transition-state theory on rev-vdW-DF2//r²SCAN+rVV10 gives the reaction N-H* + InCp → N-In* + CpH (first ligand exchange) on (0001) face of β-Si3N4 bearing 6.0 NH2 and 6.0 NH per 100 Å² (simulation box cross-sectional area: 1.50 nm2) (remark: r2SCAN+rVV10 missed its lab check on barriers; the products lie above the transition state) a log10 of the rate constant of crossing the barrier in s⁻¹ (from the adsorbed state, 300 °C) of 3.1 and a log10 of the rate constant of crossing the barrier in s⁻¹ (from the adsorbed state, 400 °C) of 4.4.
transition-state theory on rev-vdW-DF2//r²SCAN+rVV10 predicts that the reaction O-H* + ScCp3 → O-Sc(C5H5)2* + CpH (first ligand exchange) on α-cristobalite SiO2(101) with a single-silanol density of 4.9 nm⁻² (simulation box cross-sectional area: 1.63 nm2) (remark: r2SCAN+rVV10 missed its lab check on barriers) has a log10 of the rate constant of crossing the barrier in s⁻¹ (from the adsorbed state, 100 °C) of 10.3, a log10 of the rate constant of crossing the barrier in s⁻¹ (from the adsorbed state, 200 °C) of 10.8, a log10 of the rate constant of crossing the barrier in s⁻¹ (from the adsorbed state, 300 °C) of 11.2 and a log10 of the rate constant of crossing the barrier in s⁻¹ (from the adsorbed state, 400 °C) of 11.4.
transition-state theory on ωB97M-V//r²SCAN+rVV10 predicts that the reaction MeOH → OMe* + H* (dissociative adsorption) on clean AlN(10-10) (slab model with a 0.93 nm² lateral cell) (remark: r2SCAN+rVV10 missed its lab check on barriers) has a log10 of the rate constant of crossing the barrier in s⁻¹ (from the adsorbed state, 100 °C) of 11.8, a log10 of the rate constant of crossing the barrier in s⁻¹ (from the adsorbed state, 200 °C) of 12.0, a log10 of the rate constant of crossing the barrier in s⁻¹ (from the adsorbed state, 300 °C) of 12.1 and a log10 of the rate constant of crossing the barrier in s⁻¹ (from the adsorbed state, 400 °C) of 12.2.
transition-state theory on HSE06-D3(BJ)//r²SCAN+rVV10 gives the reaction CH3* + H* → CH4(g) (recombinative desorption) at two bonded surface atoms (Ga-CH3 and N-H) on otherwise clean GaN(10-10), strained by +1.5% in its plane (1.35 nm² cell) (remark: r2SCAN+rVV10 missed its lab check on barriers) a log10 of the rate constant of crossing the barrier in s⁻¹ (700 °C) of 1.3, a log10 of the rate constant of crossing the barrier in s⁻¹ (900 °C) of 3.4 and a log10 of the rate constant of crossing the barrier in s⁻¹ (1100 °C) of 4.8.
transition-state theory on RPBE//r²SCAN+rVV10 predicts that the reaction Br* + H* → HBr(g) (recombinative desorption) at neighbouring atoms of two dimers in one row (Ge-Br and Sn-H) on H-terminated Ge(001)-(2×1) except at the reaction site (slab model with a 2.56 nm² lateral cell) (remark: r2SCAN+rVV10 missed its lab check on barriers; the saddle may be that of another motion) has a log10 of the rate constant of crossing the barrier in s⁻¹ (300 °C) of 1.8, a log10 of the rate constant of crossing the barrier in s⁻¹ (400 °C) of 3.6 and a log10 of the rate constant of crossing the barrier in s⁻¹ (500 °C) of 5.0.
transition-state theory on HSE06-D3(BJ)//r²SCAN+rVV10 predicts that the reaction O-In(acac)2* + H2O → O-In(OH)(acac)* + Hacac (co-reactant's ligand exchange; following O-H* + In(acac)3 → O-In(acac)2* + Hacac; the grafted In is bonded to one O and one OH of the surface) on hydroxylated wurtzite ZnO(0001), OH_br density = 5.6 nm⁻² (br = bridging) (slab model with a 1.08 nm² lateral cell) (remark: r2SCAN+rVV10 missed its lab check on barriers; a lower path may exist; the polar slab has an unscreened field; the products lie above the transition state) has a log10 of the rate constant of crossing the barrier in s⁻¹ (from an intermediate, 400 °C) of 5.9.
transition-state theory on HSE06-D3(BJ)//r²SCAN+rVV10 gives the reaction O-H* + Y(MeCp)3 → O-Y(MeCp)2* + MeCpH (first ligand exchange) on hydroxylated bixbyite Y2O3(111) with 3.1×10¹⁴ cm⁻² bridging OH groups (slab model with a 1.94 nm² lateral cell) (remark: r2SCAN+rVV10 missed its lab check on barriers; a higher saddle may lie on the way; the products lie above the transition state) a log10 of the rate constant of crossing the barrier in s⁻¹ (from the adsorbed state, 100 °C) of -0.4, a log10 of the rate constant of crossing the barrier in s⁻¹ (from the adsorbed state, 200 °C) of 2.5, a log10 of the rate constant of crossing the barrier in s⁻¹ (from the adsorbed state, 300 °C) of 4.3 and a log10 of the rate constant of crossing the barrier in s⁻¹ (from the adsorbed state, 400 °C) of 5.6.
transition-state theory on r²SCAN+rVV10 gives the reaction SiCl4 → SiCl3* + Cl* (dissociative adsorption) on bare Co(0001) (0.84 nm² cell) (remark: this method missed its lab check on barriers) a log10 of the rate constant of crossing the barrier in s⁻¹ (from the adsorbed state, 300 °C) of 8.9 and a log10 of the rate constant of crossing the barrier in s⁻¹ (from the adsorbed state, 400 °C) of 9.4.
transition-state theory on rev-vdW-DF2//r²SCAN+rVV10 predicts that the reaction Si-H* + GeBr4 → Si-GeBr3* + HBr (ligand exchange on a hydrogen-ended surface) on Si(100)-2×1 slab with the dangling bond of every dimer atom saturated by one H (simulation box cross-sectional area: 1.18 nm2) (remark: not checked against measurements) has a log10 of the rate constant of crossing the barrier in s⁻¹ (from the adsorbed state, 300 °C) of 2.0 and a log10 of the rate constant of crossing the barrier in s⁻¹ (from the adsorbed state, 400 °C) of 3.7.
transition-state theory on rev-vdW-DF2//r²SCAN+rVV10 predicts that the reaction SbH2* → SbH* + H* (decomposition of an adsorbed fragment; the group's H moves to a surface Ge atom that is bonded to its site, and its Sb atom bonds to a surface Ge atom that is bonded to its site) at neighbouring atoms of two dimers in one row (Ge-SbH2 and Ge-H) on clean Ge(001)-(2×1) apart from the reaction site (slab model with a 2.56 nm² lateral cell) (remark: r2SCAN+rVV10 missed its lab check on barriers; a state with two lone dangling bonds may have a lower, spin-polarized form) has a log10 of the rate constant of crossing the barrier in s⁻¹ (300 °C) of 10.9, a log10 of the rate constant of crossing the barrier in s⁻¹ (400 °C) of 11.1 and a log10 of the rate constant of crossing the barrier in s⁻¹ (500 °C) of 11.2.
transition-state theory on r²SCAN+rVV10 gives the reaction H* + H* → H2(g) (recombinative desorption) at two neighbouring top atoms (N-H and N-H) on hydrogen-covered InN(000-1) (θ(H) = 3/4, in-plane cell area 1.30 nm²) (remark: this method missed its lab check on barriers; a spin crossing wasn't calculated) a log10 of the rate constant of crossing the barrier in s⁻¹ (400 °C) of -19.8, a log10 of the rate constant of crossing the barrier in s⁻¹ (550 °C) of -13.5 and a log10 of the rate constant of crossing the barrier in s⁻¹ (700 °C) of -9.1.
transition-state theory on RPBE//r²SCAN+rVV10 gives the etch step *OH + *OH → *O + H2O(g) (H2O forming from OH and a neighbouring OH; once the site has reacted with 2 HBr) on clean RuO2(110) (periodic surface cell, 1.18 nm² in area) (remark: not checked against measurements; its electronic state is in doubt; r2SCAN+rVV10's magnetism here may be an artefact; the initial surface may have a lower form; the products lie above the transition state) a log10 of the rate constant of crossing the barrier in s⁻¹ (25 °C) of -15.9, a log10 of the rate constant of crossing the barrier in s⁻¹ (250 °C) of -3.1 and a log10 of the rate constant of crossing the barrier in s⁻¹ (600 °C) of 3.7.
transition-state theory on rev-vdW-DF2//r²SCAN+rVV10 predicts that the reaction C5H5* → C5H4* + H* (ligand's decomposition on a metal; following CpH → C5H5* + H) on bare Ta(110) (1.23 nm² cell) has a log10 of the rate constant of crossing the barrier in s⁻¹ (100 °C) of 4.3, a log10 of the rate constant of crossing the barrier in s⁻¹ (200 °C) of 6.3, a log10 of the rate constant of crossing the barrier in s⁻¹ (300 °C) of 7.6 and a log10 of the rate constant of crossing the barrier in s⁻¹ (400 °C) of 8.5.
transition-state theory on rev-vdW-DF2//r²SCAN+rVV10 predicts that the reaction AsHC(CH3)3* → AsH* + H* + CH2C(CH3)2(g) (β-hydride elimination; the group's β H atom goes to a surface P atom that is bonded to its site) at two bonded surface atoms (Ga-AsHC(CH3)3 and P-H) on otherwise clean GaP(110) (1.25 nm² cell) (remark: not checked against measurements; a lower path may exist) has a log10 of the rate constant of crossing the barrier in s⁻¹ (400 °C) of -1.9, a log10 of the rate constant of crossing the barrier in s⁻¹ (550 °C) of 1.2 and a log10 of the rate constant of crossing the barrier in s⁻¹ (700 °C) of 3.3.
transition-state theory on r²SCAN+rVV10 predicts that the etch step *TiBr3 + *Br → TiBr4(g) (the Ti is an adatom, and takes Br from the terrace) on Ti(0001) with its terrace covered by 3.4 Br per nm² (periodic surface cell, 1.19 nm² in area) (remark: not checked against measurements; r2SCAN+rVV10's magnetism here may be an artefact; the products lie above the transition state; the saddle may be that of another motion) has a log10 of the rate constant of crossing the barrier in s⁻¹ (from an intermediate, 25 °C) of 5.6, a log10 of the rate constant of crossing the barrier in s⁻¹ (from an intermediate, 250 °C) of 8.5 and a log10 of the rate constant of crossing the barrier in s⁻¹ (from an intermediate, 600 °C) of 10.0.
transition-state theory on rev-vdW-DF2//r²SCAN+rVV10 gives the reaction O-H* + Zr(MeCp)2Me(OMe) → O-Zr(MeCp)2(OMe)* + CH4 (first ligand exchange) on hydroxylated α-Al2O3(0001) slab carrying 15.3 bridging OH groups per square nanometre (simulation box cross-sectional area: 1.37 nm2) (remark: r2SCAN+rVV10 missed its lab check on barriers; a higher saddle may lie on the way; a lower path may exist; crowded by its periodic images) a log10 of the rate constant of crossing the barrier in s⁻¹ (from the adsorbed state, 100 °C) of -7.9, a log10 of the rate constant of crossing the barrier in s⁻¹ (from the adsorbed state, 200 °C) of -3.5, a log10 of the rate constant of crossing the barrier in s⁻¹ (from the adsorbed state, 300 °C) of -0.7 and a log10 of the rate constant of crossing the barrier in s⁻¹ (from the adsorbed state, 400 °C) of 1.3.
transition-state theory on rev-vdW-DF2//r²SCAN+rVV10 gives the reaction O-H* + SiMe3(NHSiMe3) → O-SiMe3* + SiMe3(NH2) (first ligand exchange) on amorphous InGaZnO4 with 6.9 OH per nm² (1.16 nm² cell) (remark: r2SCAN+rVV10 missed its lab check on barriers; one patch of a glass that a learned potential made) a log10 of the rate constant of crossing the barrier in s⁻¹ (from the adsorbed state, 100 °C) of -2.7, a log10 of the rate constant of crossing the barrier in s⁻¹ (from the adsorbed state, 200 °C) of 0.4, a log10 of the rate constant of crossing the barrier in s⁻¹ (from the adsorbed state, 300 °C) of 2.3 and a log10 of the rate constant of crossing the barrier in s⁻¹ (from the adsorbed state, 400 °C) of 3.7.
transition-state theory on RPBE//r²SCAN+rVV10 gives the reaction O-Zr(OtBu)3* + H2O → O-Zr(OH)(OtBu)2* + tBuOH (co-reactant's ligand exchange; following O-H* + Zr(OtBu)4 → O-Zr(OtBu)3* + tBuOH; the grafted Zr is bonded to two O of the surface) on hydroxylated monoclinic ZrO2(-111), with 4.5 bridging OH per nm² (simulation box cross-sectional area: 1.33 nm2) (remark: r2SCAN+rVV10 missed its lab check on barriers; a higher saddle may lie on the way; the barrier may be largely the molecule's release from another site) a log10 of the rate constant of crossing the barrier in s⁻¹ (from the adsorbed state, 400 °C) of 7.6.
transition-state theory on r²SCAN+rVV10 predicts that the reaction OH* + tBuOH → OtBu* + H2O (surface group's replacement) on hydroxylated anatase TiO2(001), OH_t density = 4.7 nm⁻² (t = terminal) (slab model with a 1.28 nm² lateral cell) (remark: not checked against measurements; the products lie above the transition state) has a log10 of the rate constant of crossing the barrier in s⁻¹ (from the adsorbed state, 100 °C) of 9.8, a log10 of the rate constant of crossing the barrier in s⁻¹ (from the adsorbed state, 200 °C) of 10.5, a log10 of the rate constant of crossing the barrier in s⁻¹ (from the adsorbed state, 300 °C) of 11.0 and a log10 of the rate constant of crossing the barrier in s⁻¹ (from the adsorbed state, 400 °C) of 11.3.
transition-state theory on HSE06-D3(BJ)//r²SCAN+rVV10 gives the ligand transfer F* + AlCl(CH3)2 → Cl* + AlF(CH3)2, which hands Cl to a top Hf atom (originally bonded to 6 F) on amorphous HfOF2 (a-HfOF2) (periodic surface cell, 1.39 nm² in area) (remark: r2SCAN+rVV10 missed its lab check on barriers; a lower path may exist; one site of one small amorphous model; the barrier may be largely the molecule's release from another site; the products lie above the transition state) a log10 of the rate constant of crossing the barrier in s⁻¹ (from the adsorbed state, 150 °C) of -0.8, a log10 of the rate constant of crossing the barrier in s⁻¹ (from the adsorbed state, 250 °C) of 1.5 and a log10 of the rate constant of crossing the barrier in s⁻¹ (from the adsorbed state, 350 °C) of 3.2.
transition-state theory on r²SCAN+rVV10 predicts that the reaction H* + H* → H2(g) (recombinative desorption) at two bonded surface atoms (Ga-H and N-H) on otherwise clean GaN(10-10) slab with a single Sc atom in the nearest like top site that has no bond to the site (slab model with a 1.32 nm² lateral cell) (remark: this method missed its lab check on barriers) has a log10 of the rate constant of crossing the barrier in s⁻¹ (700 °C) of 1.4, a log10 of the rate constant of crossing the barrier in s⁻¹ (900 °C) of 3.5 and a log10 of the rate constant of crossing the barrier in s⁻¹ (1100 °C) of 4.9.
transition-state theory on HSE06-D3(BJ)//r²SCAN+rVV10 gives the reaction O-GaMe2* + O → O-GaOMe* + Me (ligand's substitution by a radical; following O-H* + GaMe3 → O-GaMe2* + CH4; the grafted Ga is bonded to one O and one OH of the surface) on β-phase Ga2O3(010) surface after hydroxylation, with areal densities of 5.8 nm⁻² for terminal OH and 5.8 nm⁻² for bridging OH (slab model with a 1.37 nm² lateral cell) (remark: not checked against measurements; a lower path may exist) a log10 of the rate constant of crossing the barrier in s⁻¹ (from the adsorbed state, 300 °C) of 9.2 and a log10 of the rate constant of crossing the barrier in s⁻¹ (from the adsorbed state, 400 °C) of 9.8.
transition-state theory on ωB97M-V//r²SCAN+rVV10 gives the ligand transfer O* + TaF5 → O-TaF4* + F*, which hands F to a top Hf atom (originally bonded to 6 O) on pristine monoclinic HfO2(-111) (periodic surface cell, 1.31 nm² in area) (remark: not checked against measurements; a higher saddle may lie on the way) a log10 of the rate constant of crossing the barrier in s⁻¹ (from the adsorbed state, 150 °C) of 4.0, a log10 of the rate constant of crossing the barrier in s⁻¹ (from the adsorbed state, 250 °C) of 5.5 and a log10 of the rate constant of crossing the barrier in s⁻¹ (from the adsorbed state, 350 °C) of 6.5.
transition-state theory on RPBE//r²SCAN+rVV10 predicts that the etch step *NiCl + *Cl → NiCl2(g) (the Ni is an adatom, and takes Cl from the terrace) on Ni(111) with its terrace covered by 1.2 Cl per nm² (periodic surface cell, 0.83 nm² in area) (remark: not checked against measurements; a higher saddle may lie on the way; the products lie above the transition state) has a log10 of the rate constant of crossing the barrier in s⁻¹ (25 °C) of 10.3, a log10 of the rate constant of crossing the barrier in s⁻¹ (250 °C) of 11.4 and a log10 of the rate constant of crossing the barrier in s⁻¹ (600 °C) of 12.0.